Within DFT-PBEsol, Sr$_2$CoPt$_3$Si$_4$ (P-4m2) is found to have a v$_t$ (polycrystal) of 2.448 km/s and a Debye temperature Θ$_D$ from the average sound velocity of 314.3 K.
Within MACE-MPA-0 (machine-learned potential), LaPdPtGe$_2$ (C2) (remark: doubtful: it relaxed to a cell whose proportions differ from the given one's by over 8%) is found to have a v$_t$ (polycrystal) of 1.732 km/s and a Debye temperature Θ$_D$ from the average sound velocity of 215.0 K.
Mn$_4$FePtCo$_4$ (P4mm) was studied in DFT-PBEsol, where its v$_t$ (polycrystal) equals 3.092 km/s and its Debye temperature Θ$_D$ from the average sound velocity equals 455.6 K.
Within MACE-MPA-0 (machine-learned potential), Cu$_2$CdGeTe$_4$ (P1) is found to have a v$_t$ (polycrystal) of 1.424 km/s and a Debye temperature Θ$_D$ from the average sound velocity of 153.6 K.